Computed values

At the transition-state theory on optB88-vdW//r²SCAN+rVV10 (no better than guessing on published processes) level, the initial uptake of WOCl4 with no inhibitor on bare W(110) versus amorphous Al2O3 with 7.2 OH per nm² (precursor at 10 Pa) (remark: r2SCAN+rVV10 missed its lab check on sticking probabilities; first steps on ideal surfaces, not a film's selectivity; one patch of a glass that a learned potential made; the slab has a lower form; this approach missed its lab check on selectivity; uptake on Al2O3 may be too high; uptake on W(110) may be too high) shows a log10 of the uptake rate on W(110) over that on Al2O3 (250 °C) of 0.0, a log10 of the uptake rate on W(110) over that on Al2O3 (400 °C) of 0.0 and a log10 of the uptake rate on W(110) over that on Al2O3 (550 °C) of 0.0.